The reaction Ge-Se + NH3 → Ge-NH2 + H-Se of one molecule with one Ge-Se bond in amorphous GeSe network (at one Ge–Se bond (2.43 Å) chosen for its low-lying transition state, where the attacked Ge has 2 Se and 2 Ge neighbors and the leaving Se has 2 Ge neighbors and a bond angle of 94°) was studied in r2SCAN+rVV10 (remark: a learned potential made the glass; the highest of 2 saddles), where its zero-point energy (ZPE) contribution to the transition state energy, referenced to the isolated molecule and the empty glass equals -0.06 eV.